Relaxed structures from a DFT study of Si on C's site near the interface of SiO2 on the polar faces of 4H-SiC (model 3)

They can include metastable forms and reference structures, such as a clean host or a free molecule. Learned potentials proposed many of the starting structures, and made any amorphous part.

A periodic cell (C90H8O62Si120, charge +2), relaxed in r2SCAN:
280
Lattice="11.0972 0 0 -0.4268 11.089 0 -0.2774 0.1456 26.3739" pbc="T T T"
Si 8.072 0.971 0.361
C 3.31 7.481 0.544
C 4.159 4.518 0.602
C 5.469 9.665 0.558
C 0.144 0.069 0.723
C 4.988 1.593 0.713
C 10.237 3.135 0.712
C 7.16 3.87 0.694
C 1.215 5.282 0.733
C 6.349 6.773 0.733
C 1.978 2.233 0.755
C 9.35 5.988 0.781
C 0.379 8.207 0.77
C 8.586 8.932 0.786
C 2.471 10.436 0.79
Si 5.015 7.969 1.25
Si 7.154 10.04 1.243
Si 10.04 1.383 1.27
Si 3.708 2.805 1.266
Si 8.91 4.289 1.341
Si 5.865 5.067 1.305
Si 2.909 5.774 1.264
Si 2.074 8.683 1.337
Si 4.212 10.931 1.265
Si 6.604 2.211 1.422
Si 0.8 3.586 1.351
Si -0.056 6.497 1.364
Si 8.078 7.199 1.355
Si 10.279 9.475 1.399
Si 1.708 0.568 1.607
C 7.195 10.214 3.139
C 9.775 1.33 3.17
C 3.745 2.809 3.176
C 0.787 3.55 3.23
C 8.888 4.28 3.213
C 5.886 5.031 3.185
C 2.921 5.772 3.167
C -0.063 6.501 3.239
C 8.049 7.248 3.221
C 5.038 7.992 3.15
C 2.077 8.706 3.225
C 4.199 10.928 3.17
C 6.732 2.092 3.252
C 10.214 9.467 3.259
C 1.655 0.581 3.391
Si 6.327 0.336 3.823
Si 8.474 2.558 3.835
Si 2.49 4.052 3.845
Si 7.604 5.515 3.845
Si 4.613 6.269 3.825
Si 6.751 8.47 3.816
Si 3.772 9.21 3.844
Si 8.914 10.694 3.825
Si 3.378 1.09 3.889
Si 0.362 1.84 3.907
Si 5.444 3.322 3.859
Si 10.601 4.783 3.867
Si 1.645 6.988 3.862
Si 9.761 7.736 3.873
Si 0.805 9.924 3.932
C 6.332 0.329 5.713
C 8.469 2.55 5.722
C 5.463 3.305 5.734
C 2.491 4.043 5.735
C 10.601 4.779 5.75
C 7.604 5.512 5.729
C 4.617 6.263 5.716
C 1.641 6.992 5.75
C 6.75 8.473 5.708
C 3.768 9.213 5.734
C 8.893 10.688 5.722
C 3.361 1.084 5.765
C 0.354 1.825 5.776
C 9.749 7.734 5.754
C 0.791 9.939 5.799
Si 6.752 2.059 6.345
Si 1.642 0.588 6.405
Si 9.742 1.319 6.374
Si 3.765 2.813 6.381
Si 0.785 3.554 6.39
Si 8.892 4.281 6.359
Si 5.892 5.031 6.359
Si 2.916 5.765 6.377
Si -0.066 6.505 6.387
Si 8.036 7.241 6.359
Si 5.043 7.981 6.362
Si 2.07 8.708 6.404
Si 10.17 9.455 6.398
Si 7.186 10.189 6.356
Si 4.203 10.93 6.377
C 9.742 1.312 8.246
C 6.746 2.051 8.222
C 8.895 4.281 8.233
C 5.886 5.023 8.235
C 8.037 7.24 8.239
C 5.037 7.971 8.247
C 7.184 10.175 8.241
C 1.632 0.587 8.291
C 3.757 2.806 8.253
C 0.786 3.547 8.27
C 2.909 5.76 8.261
C -0.065 6.51 8.27
C 2.062 8.71 8.288
C 10.169 9.456 8.286
C 4.191 10.926 8.254
Si 7.178 3.786 8.834
Si -0.083 0.09 8.927
Si 8.034 0.815 8.859
Si 5.029 1.569 8.873
Si 2.064 2.315 8.922
Si 10.17 3.035 8.873
Si 4.176 4.524 8.892
Si 1.204 5.274 8.912
Si 9.322 6.014 8.877
Si 6.332 6.749 8.867
Si 3.332 7.474 8.919
Si 0.354 8.231 8.94
Si 8.467 8.951 8.914
Si 5.472 9.693 8.88
Si 2.485 10.435 8.915
C 8.023 0.8 10.732
C 7.178 3.783 10.695
C 6.337 6.746 10.743
C -0.093 0.095 10.836
C 5.016 1.564 10.755
C 2.065 2.318 10.826
C 10.168 3.022 10.75
C 4.164 4.519 10.782
C 1.193 5.272 10.808
C 9.335 6.014 10.759
C 3.319 7.465 10.826
C 8.474 8.937 10.827
C 5.465 9.682 10.765
C 2.478 10.436 10.808
C 0.355 8.241 10.859
Si 6.742 2.05 11.288
Si 8.897 4.276 11.305
Si 5.893 5.016 11.307
Si 1.627 0.588 11.438
Si 9.687 1.322 11.427
Si 0.759 3.545 11.412
Si 8.042 7.19 11.434
Si 5.043 7.952 11.389
Si 7.174 10.169 11.39
Si 4.194 10.921 11.395
Si 3.78 2.807 11.471
Si 2.888 5.733 11.471
Si -0.07 6.508 11.46
Si 2.069 8.727 11.489
Si 10.166 9.467 11.51
C 6.733 2.027 13.1
C 8.918 4.284 13.126
C 5.872 5.018 13.124
C 1.625 0.615 13.321
C 0.727 3.546 13.293
C 5.044 7.915 13.263
C 7.157 10.142 13.27
C 4.211 10.912 13.283
C 9.632 1.329 13.356
C 2.875 5.709 13.431
C -0.052 6.514 13.382
C 8.043 7.142 13.362
C 2.095 8.751 13.428
C 3.809 2.807 13.458
C 10.167 9.488 13.472
Si 6.343 0.366 13.783
Si 0.26 1.821 13.84
Si 4.641 6.173 13.847
Si 6.756 8.381 13.846
Si 3.378 1.047 13.926
Si 8.302 2.686 13.861
Si 5.664 3.333 13.894
Si 10.526 4.783 13.877
Si 7.553 5.299 13.879
Si 2.407 3.945 14.041
Si 1.657 7.025 14.03
Si 9.729 7.712 14.015
Si 3.868 9.189 13.965
Si 8.798 10.69 14
Si 0.814 10.018 14.056
C 7.183 3.764 15.112
O 6.473 0.588 15.409
O 0.127 1.878 15.458
O 10.208 4.817 15.511
O 4.832 5.977 15.464
H 9.716 7.679 15.499
O 6.715 8.272 15.477
O 3.433 0.834 15.553
O 4.231 9.159 15.606
O 8.482 10.7 15.647
O 2.075 3.665 15.683
O 1.752 7.224 15.676
O 0.991 10.26 15.708
H 7.189 3.767 16.197
Si 1.051 2.661 16.518
Si 5.552 8.749 16.495
Si 7.128 11.097 16.457
Si 2.383 0.166 16.585
Si 4.666 6.066 17.049
Si 10.502 4.854 17.09
Si 1.817 6.764 17.22
O 1.735 1.46 17.349
O 6.301 9.958 17.294
O 7.94 1.164 17.532
O 0.035 3.427 17.523
O 0.528 5.898 17.499
O 3.138 5.897 17.495
O 5.206 7.532 17.515
O 5.424 4.826 17.75
O 2.643 10.472 17.817
O 9.289 5.379 18.043
O 1.767 7.826 18.451
Si 7.537 1.683 18.966
O 6.892 3.142 19.012
Si 5.567 4.066 19.15
Si 2.485 10.444 19.416
Si 9.566 6.122 19.473
O 10.448 7.501 19.512
O 4.323 3.11 19.577
O 6.555 0.641 19.756
Si 0.842 8.119 19.752
O 8.852 1.708 19.929
O 3.792 9.592 19.919
O 1.086 9.737 19.898
O 8.105 6.504 20.041
O 2.955 0.852 20.07
O 5.797 5.168 20.306
O 10.316 4.973 20.391
O 5.871 7.825 20.507
Si 3.689 2.136 20.707
Si 6.673 6.441 20.762
Si 4.721 8.844 21.002
O 1.307 7.516 21.201
Si 6.077 0.521 21.266
Si 9.048 1.655 21.488
O 4.905 1.525 21.641
O 2.775 2.965 21.735
O 5.522 10.094 21.744
O 9.936 0.405 21.93
Si 10.322 4.451 21.909
O 3.778 8.038 22.012
O 9.45 3.055 22.107
O 2.806 5.602 22.065
O 7.398 1.234 22.258
O 6.949 6.189 22.349
Si 2.447 7.168 22.289
O 0.653 4.168 22.569
Si 2.272 4.197 22.648
O 9.551 5.573 22.757
O 9.082 9.239 23.27
Si 8.103 5.804 23.391
Si 9.562 10.777 23.382
Si 7.292 0.92 23.946
O 2.036 7.445 23.868
O -0.16 11.154 24.098
O 8.764 0.385 24.227
O 2.765 4.104 24.2
O 7.785 4.492 24.279
O 5.538 11.202 24.309
O 8.272 7.01 24.424
Si 8.13 8.591 24.437
O 6.559 8.92 24.415
O 3.981 8.979 24.573
O 5.302 3.872 24.657
O 4.171 6.297 24.721
Si 3.216 7.609 25.023
O 7.308 2.118 25.084
Si 3.968 4.724 25.113
Si 5.303 9.725 25.073
Si 6.78 3.758 25.284
Si 0.887 0.452 25.551
O 1.397 2.03 25.697
O 1.813 10.606 25.726
O 8.742 9.21 25.775
H 4.752 1.746 25.992
H 10.004 3.315 25.99
H 0.876 5.405 26.009
H 6.107 6.885 26.012
H 0.092 8.357 26.048
H 9.106 6.137 26.067

A periodic cell (C90H8O62Si120, charge +3, net moment 1 μB), relaxed in r2SCAN:
280
Lattice="11.0972 0 0 -0.4268 11.089 0 -0.2774 0.1456 26.3739" pbc="T T T"
Si 8.072 0.975 0.346
C 3.311 7.481 0.543
C 4.161 4.517 0.6
C 5.469 9.666 0.556
C 0.144 0.07 0.72
C 4.989 1.592 0.711
C 10.238 3.135 0.71
C 7.161 3.868 0.693
C 1.216 5.282 0.731
C 6.35 6.773 0.732
C 1.979 2.232 0.752
C 9.351 5.989 0.779
C 0.379 8.207 0.768
C 8.586 8.933 0.782
C 2.471 10.436 0.788
Si 5.015 7.97 1.245
Si 7.154 10.044 1.235
Si 10.039 1.383 1.264
Si 3.709 2.806 1.26
Si 0.801 3.587 1.346
Si 8.91 4.29 1.336
Si 5.865 5.067 1.299
Si 2.91 5.774 1.258
Si 2.075 8.682 1.331
Si 4.213 10.931 1.26
Si 6.604 2.211 1.418
Si -0.055 6.498 1.358
Si 8.078 7.2 1.35
Si 10.279 9.475 1.392
Si 1.707 0.569 1.603
C 5.039 7.992 3.149
C 7.197 10.214 3.136
C 9.776 1.33 3.168
C 6.733 2.091 3.25
C 3.746 2.809 3.175
C 0.788 3.55 3.228
C 8.89 4.28 3.211
C 5.887 5.031 3.184
C 2.922 5.772 3.166
C -0.062 6.501 3.237
C 8.05 7.248 3.22
C 2.078 8.706 3.224
C 4.2 10.928 3.168
C 10.215 9.467 3.257
C 1.655 0.581 3.389
Si 6.327 0.335 3.817
Si 8.475 2.558 3.829
Si 2.491 4.052 3.84
Si 7.605 5.515 3.839
Si 4.614 6.269 3.82
Si 6.752 8.471 3.81
Si 3.773 9.21 3.838
Si 8.914 10.694 3.818
Si 3.378 1.089 3.883
Si 0.362 1.84 3.902
Si 5.444 3.323 3.853
Si 10.602 4.783 3.861
Si 1.646 6.988 3.857
Si 9.761 7.737 3.866
Si 0.805 9.924 3.927
C 6.334 0.327 5.711
C 8.47 2.549 5.721
C 5.464 3.304 5.732
C 2.492 4.042 5.734
C 10.602 4.779 5.748
C 7.606 5.512 5.727
C 4.618 6.262 5.714
C 1.643 6.991 5.748
C 6.752 8.472 5.707
C 3.769 9.212 5.733
C 8.894 10.687 5.721
C 3.363 1.083 5.763
C 0.355 1.825 5.774
C 9.751 7.733 5.753
C 0.793 9.938 5.798
Si 6.754 2.057 6.338
Si 1.644 0.586 6.399
Si 9.743 1.318 6.369
Si 3.767 2.811 6.376
Si 0.787 3.552 6.384
Si 8.895 4.28 6.353
Si 5.894 5.029 6.353
Si 2.919 5.763 6.372
Si -0.064 6.504 6.381
Si 8.038 7.241 6.353
Si 5.045 7.979 6.357
Si 2.072 8.707 6.399
Si 10.172 9.454 6.393
Si 7.188 10.187 6.351
Si 4.205 10.928 6.371
C 9.742 1.311 8.245
C 6.746 2.05 8.22
C 8.896 4.281 8.231
C 5.886 5.023 8.234
C 8.038 7.24 8.238
C 5.038 7.97 8.246
C 7.184 10.174 8.24
C 1.632 0.588 8.29
C 3.758 2.806 8.252
C 0.787 3.547 8.27
C 2.909 5.76 8.26
C -0.064 6.511 8.269
C 2.062 8.71 8.287
C 10.17 9.456 8.286
C 4.191 10.925 8.252
Si 7.181 3.783 8.832
Si -0.08 0.088 8.927
Si 8.036 0.812 8.858
Si 5.031 1.565 8.871
Si 2.067 2.313 8.922
Si 10.173 3.033 8.872
Si 4.178 4.521 8.891
Si 1.207 5.272 8.911
Si 9.326 6.013 8.876
Si 6.335 6.747 8.866
Si 3.335 7.472 8.918
Si 0.357 8.229 8.94
Si 8.47 8.949 8.913
Si 5.474 9.69 8.879
Si 2.487 10.433 8.914
C 8.022 0.799 10.731
C 7.178 3.784 10.694
C 6.337 6.747 10.742
C -0.094 0.095 10.836
C 5.014 1.565 10.754
C 2.064 2.319 10.826
C 10.167 3.021 10.75
C 4.162 4.52 10.782
C 1.193 5.273 10.808
C 9.336 6.016 10.76
C 3.318 7.465 10.826
C 8.474 8.937 10.827
C 5.464 9.682 10.764
C 2.477 10.438 10.808
C 0.355 8.242 10.86
Si 6.738 2.054 11.291
Si 8.892 4.28 11.309
Si 5.889 5.02 11.311
Si 1.624 0.592 11.444
Si 9.682 1.325 11.433
Si 0.755 3.549 11.417
Si 8.038 7.193 11.44
Si 5.039 7.954 11.393
Si 7.17 10.171 11.396
Si 4.19 10.924 11.4
Si 3.777 2.811 11.478
Si 2.884 5.737 11.478
Si -0.073 6.512 11.468
Si 2.067 8.731 11.495
Si 10.163 9.47 11.517
C 6.734 2.026 13.101
C 8.919 4.283 13.126
C 5.873 5.018 13.126
C 1.625 0.616 13.323
C 0.727 3.547 13.295
C 5.044 7.913 13.264
C 7.158 10.139 13.272
C 4.212 10.912 13.284
C 9.631 1.328 13.358
C 2.875 5.708 13.432
C -0.05 6.514 13.387
C 8.045 7.14 13.364
C 2.096 8.752 13.427
C 3.811 2.807 13.459
C 10.168 9.488 13.473
Si 6.341 0.366 13.792
Si 0.258 1.824 13.85
Si 3.376 1.047 13.935
Si 8.297 2.691 13.871
Si 5.663 3.334 13.902
Si 10.523 4.785 13.889
Si 7.55 5.299 13.889
Si 4.64 6.173 13.857
Si 6.753 8.38 13.855
Si 1.659 7.03 14.041
Si 9.728 7.714 14.025
Si 3.868 9.19 13.973
Si 8.795 10.69 14.011
Si 2.405 3.947 14.05
Si 0.813 10.021 14.065
C 7.179 3.767 15.117
O 6.478 0.592 15.412
O 0.122 1.885 15.463
O 10.191 4.81 15.513
O 4.835 5.973 15.467
H 9.713 7.682 15.508
O 6.713 8.267 15.481
O 3.433 0.831 15.556
O 4.234 9.162 15.606
O 2.075 3.664 15.683
O 1.764 7.239 15.678
O 0.99 10.264 15.71
O 8.479 10.697 15.65
H 7.184 3.77 16.203
Si 1.049 2.664 16.528
Si 5.551 8.747 16.504
Si 7.128 11.1 16.469
Si 2.384 0.166 16.596
Si 10.493 4.859 17.096
Si 4.662 6.059 17.056
Si 1.816 6.769 17.225
O 6.299 9.958 17.295
O 1.734 1.462 17.351
O 7.943 1.168 17.534
O 0.036 3.435 17.526
O 0.517 5.913 17.471
O 3.131 5.889 17.486
O 5.199 7.529 17.516
O 5.421 4.82 17.747
O 2.641 10.467 17.821
O 9.284 5.381 18.047
O 1.769 7.82 18.459
Si 7.541 1.687 18.972
O 6.891 3.143 19.008
Si 5.564 4.063 19.153
Si 2.484 10.442 19.424
Si 9.561 6.123 19.481
O 10.447 7.498 19.509
O 4.32 3.107 19.574
O 6.561 0.639 19.756
Si 0.839 8.117 19.759
O 8.856 1.716 19.93
O 3.794 9.592 19.92
O 1.084 9.734 19.9
O 8.1 6.506 20.046
O 2.952 0.852 20.069
O 5.791 5.169 20.303
O 10.313 4.972 20.391
O 5.866 7.823 20.512
Si 3.687 2.135 20.707
Si 6.667 6.44 20.767
Si 4.72 8.845 21.008
O 1.301 7.512 21.206
Si 6.078 0.521 21.265
Si 9.053 1.658 21.489
O 4.906 1.524 21.638
O 2.774 2.965 21.734
O 5.522 10.095 21.747
O 9.935 0.404 21.929
Si 10.323 4.452 21.912
O 3.771 8.043 22.015
O 9.452 3.057 22.112
O 2.81 5.602 22.066
O 7.399 1.236 22.258
Si 2.445 7.167 22.29
O 6.944 6.18 22.353
O 0.654 4.172 22.57
Si 2.272 4.197 22.647
O 9.551 5.577 22.757
O 9.085 9.234 23.269
Si 8.103 5.801 23.391
Si 9.562 10.773 23.378
Si 7.294 0.917 23.941
O 2.035 7.44 23.871
O -0.161 11.152 24.096
O 8.764 0.379 24.228
O 2.767 4.103 24.2
O 7.793 4.487 24.28
O 5.537 11.206 24.311
O 8.265 7.007 24.427
Si 8.131 8.588 24.434
O 6.561 8.923 24.417
O 3.98 8.979 24.574
O 5.305 3.869 24.657
O 4.176 6.298 24.723
Si 3.218 7.608 25.019
O 7.313 2.112 25.089
Si 3.971 4.723 25.107
Si 5.302 9.726 25.067
Si 6.784 3.756 25.28
Si 0.888 0.451 25.545
O 1.398 2.03 25.698
O 1.814 10.607 25.726
O 8.745 9.205 25.774
H 4.753 1.746 25.99
H 10.006 3.315 25.988
H 0.878 5.405 26.007
H 6.107 6.885 26.011
H 0.094 8.356 26.045
H 9.106 6.14 26.065

A periodic cell (C90H8O62Si120, charge +4), relaxed in r2SCAN:
280
Lattice="11.0972 0 0 -0.4268 11.089 0 -0.2774 0.1456 26.3739" pbc="T T T"
Si 8.072 0.981 0.326
C 3.312 7.482 0.541
C 4.163 4.518 0.597
C 5.468 9.666 0.553
C 0.14 0.072 0.717
C 4.992 1.59 0.706
C 1.981 2.228 0.743
C 10.242 3.136 0.708
C 7.165 3.864 0.69
C 1.218 5.283 0.727
C 6.351 6.772 0.728
C 9.351 5.993 0.776
C 0.379 8.209 0.764
C 8.586 8.938 0.773
C 2.467 10.437 0.782
Si 5.014 7.97 1.241
Si 7.15 10.05 1.231
Si 10.034 1.387 1.265
Si 3.711 2.812 1.257
Si 0.803 3.592 1.344
Si 8.912 4.294 1.332
Si 5.864 5.067 1.295
Si 2.912 5.777 1.255
Si 8.076 7.203 1.347
Si 2.074 8.682 1.328
Si 4.21 10.93 1.257
Si 6.6 2.215 1.416
Si -0.055 6.5 1.354
Si 10.277 9.477 1.389
Si 1.703 0.57 1.601
C 5.041 7.991 3.147
C 7.199 10.213 3.133
C 9.777 1.33 3.168
C 6.736 2.088 3.244
C 3.748 2.808 3.171
C 0.791 3.549 3.225
C 8.892 4.281 3.208
C 5.89 5.031 3.181
C 2.924 5.771 3.164
C -0.059 6.501 3.234
C 8.051 7.249 3.217
C 2.079 8.706 3.222
C 4.2 10.928 3.166
C 10.216 9.467 3.255
C 1.656 0.581 3.388
Si 6.327 0.333 3.814
Si 8.477 2.56 3.827
Si 2.492 4.054 3.839
Si 7.606 5.517 3.837
Si 4.615 6.27 3.818
Si 6.752 8.472 3.808
Si 3.774 9.21 3.835
Si 8.914 10.694 3.817
Si 3.379 1.089 3.881
Si 0.363 1.84 3.901
Si 5.444 3.325 3.851
Si 10.603 4.785 3.858
Si 1.647 6.989 3.855
Si 9.762 7.737 3.864
Si 0.806 9.923 3.925
C 6.336 0.326 5.709
C 8.472 2.549 5.719
C 5.467 3.303 5.729
C 2.495 4.042 5.733
C 10.605 4.778 5.745
C 7.608 5.512 5.725
C 4.62 6.261 5.713
C 1.645 6.99 5.747
C 6.754 8.471 5.706
C 3.771 9.211 5.731
C 8.896 10.686 5.72
C 3.364 1.082 5.761
C 0.357 1.824 5.773
C 9.753 7.733 5.751
C 0.795 9.937 5.797
Si 6.757 2.055 6.337
Si 7.19 10.186 6.35
Si 1.646 0.584 6.399
Si 9.746 1.317 6.367
Si 3.769 2.809 6.375
Si 0.79 3.551 6.384
Si 8.898 4.279 6.352
Si 5.897 5.028 6.352
Si 2.922 5.762 6.371
Si -0.06 6.503 6.38
Si 8.041 7.24 6.352
Si 5.048 7.977 6.356
Si 2.075 8.705 6.398
Si 10.174 9.453 6.392
Si 4.207 10.925 6.369
C 9.743 1.311 8.244
C 6.747 2.05 8.219
C 8.898 4.282 8.23
C 5.887 5.023 8.233
C 8.039 7.239 8.237
C 5.039 7.969 8.245
C 7.185 10.174 8.24
C 1.633 0.588 8.29
C 3.759 2.806 8.251
C 0.789 3.547 8.27
C 2.91 5.76 8.259
C -0.063 6.511 8.268
C 2.064 8.71 8.287
C 10.171 9.455 8.286
C 4.192 10.925 8.251
Si 7.184 3.781 8.832
Si -0.078 0.087 8.929
Si 8.038 0.81 8.859
Si 5.033 1.563 8.872
Si 2.069 2.311 8.923
Si 10.176 3.031 8.873
Si 4.18 4.519 8.892
Si 1.21 5.271 8.913
Si 9.329 6.012 8.877
Si 6.338 6.746 8.867
Si 3.337 7.47 8.92
Si 0.359 8.228 8.941
Si 8.473 8.948 8.915
Si 5.476 9.688 8.88
Si 2.49 10.431 8.915
C 8.023 0.799 10.731
C 7.178 3.784 10.693
C 6.338 6.748 10.742
C -0.093 0.096 10.837
C 5.014 1.565 10.754
C 2.065 2.32 10.826
C 10.168 3.021 10.751
C 4.162 4.521 10.782
C 1.193 5.274 10.808
C 9.337 6.016 10.761
C 3.318 7.466 10.826
C 8.475 8.937 10.828
C 5.464 9.682 10.764
C 2.478 10.438 10.807
C 0.356 8.242 10.86
Si 6.737 2.056 11.294
Si 8.89 4.283 11.312
Si 5.888 5.022 11.314
Si 1.623 0.594 11.449
Si 9.68 1.326 11.439
Si 0.754 3.552 11.422
Si 8.037 7.195 11.445
Si 5.037 7.955 11.397
Si 7.168 10.172 11.4
Si 4.189 10.926 11.404
Si 3.777 2.813 11.483
Si 2.884 5.739 11.483
Si -0.073 6.514 11.474
Si 2.066 8.733 11.5
Si 10.162 9.471 11.523
C 6.736 2.025 13.102
C 8.921 4.281 13.127
C 5.875 5.017 13.127
C 1.626 0.617 13.325
C 0.727 3.546 13.295
C 5.045 7.911 13.264
C 7.159 10.136 13.273
C 4.214 10.911 13.284
C 9.632 1.326 13.36
C 2.875 5.707 13.432
C -0.048 6.514 13.391
C 8.047 7.137 13.367
C 2.098 8.754 13.427
C 3.813 2.807 13.46
C 10.17 9.488 13.474
Si 6.341 0.365 13.799
Si 3.375 1.047 13.942
Si 0.258 1.827 13.858
Si 8.293 2.694 13.88
Si 5.663 3.335 13.909
Si 10.522 4.785 13.898
Si 7.549 5.299 13.897
Si 4.639 6.173 13.864
Si 6.751 8.379 13.863
Si 1.661 7.034 14.049
Si 9.728 7.716 14.034
Si 3.868 9.191 13.979
Si 8.793 10.689 14.019
Si 2.404 3.948 14.057
Si 0.814 10.023 14.072
C 7.177 3.77 15.122
O 6.483 0.593 15.415
O 0.12 1.89 15.467
O 10.179 4.802 15.515
O 4.836 5.969 15.469
H 9.712 7.685 15.515
O 6.71 8.262 15.485
O 3.434 0.828 15.559
O 4.237 9.164 15.607
O 2.076 3.663 15.683
O 1.775 7.251 15.679
O 0.989 10.267 15.711
O 8.479 10.694 15.653
H 7.181 3.773 16.207
Si 1.049 2.667 16.536
Si 5.549 8.745 16.512
Si 7.129 11.099 16.477
Si 2.385 0.165 16.604
Si 10.487 4.862 17.1
Si 4.656 6.055 17.062
Si 1.815 6.774 17.227
O 6.299 9.956 17.297
O 1.736 1.464 17.352
O 0.504 5.929 17.447
O 7.947 1.169 17.534
O 0.041 3.444 17.531
O 3.123 5.882 17.48
O 5.19 7.527 17.517
O 5.418 4.816 17.747
O 2.64 10.463 17.824
O 9.278 5.381 18.05
O 1.771 7.816 18.465
Si 7.542 1.689 18.973
O 6.889 3.143 19.003
Si 5.561 4.06 19.154
Si 2.481 10.44 19.429
Si 9.555 6.124 19.485
O 10.444 7.497 19.506
O 4.317 3.104 19.572
O 6.564 0.637 19.753
Si 0.834 8.116 19.762
O 8.858 1.722 19.928
O 3.793 9.594 19.923
O 1.081 9.733 19.901
O 8.096 6.506 20.049
O 2.946 0.852 20.068
O 5.787 5.166 20.304
O 10.31 4.972 20.391
O 5.859 7.82 20.515
Si 3.683 2.134 20.706
Si 6.662 6.437 20.768
Si 4.716 8.844 21.011
O 1.294 7.51 21.209
Si 6.074 0.518 21.259
Si 9.055 1.663 21.486
O 4.904 1.522 21.634
O 2.774 2.964 21.735
O 5.522 10.094 21.749
O 9.929 0.405 21.93
Si 10.324 4.455 21.912
O 3.765 8.048 22.022
O 9.452 3.058 22.116
O 2.812 5.603 22.068
O 7.396 1.238 22.256
Si 2.441 7.166 22.288
O 6.94 6.176 22.355
O 0.654 4.175 22.573
Si 2.271 4.197 22.643
O 9.553 5.581 22.757
O 9.085 9.23 23.267
Si 8.103 5.8 23.387
Si 9.556 10.77 23.374
Si 7.29 0.913 23.929
O 2.032 7.435 23.873
O -0.167 11.151 24.095
O 8.756 0.368 24.233
O 2.766 4.103 24.2
O 7.799 4.484 24.281
O 5.532 11.21 24.314
O 8.258 7.003 24.43
Si 8.13 8.584 24.428
O 6.561 8.926 24.42
O 3.975 8.982 24.576
O 5.306 3.864 24.657
O 4.182 6.298 24.725
Si 3.218 7.606 25.012
O 7.317 2.105 25.091
Si 3.972 4.723 25.098
Si 5.3 9.728 25.06
Si 6.786 3.754 25.273
Si 0.885 0.449 25.538
O 1.402 2.028 25.7
O 1.813 10.609 25.725
O 8.748 9.199 25.772
H 4.752 1.747 25.985
H 10.013 3.314 25.985
H 0.881 5.406 26.003
H 6.109 6.885 26.007
H 0.093 8.358 26.042
H 9.105 6.145 26.06
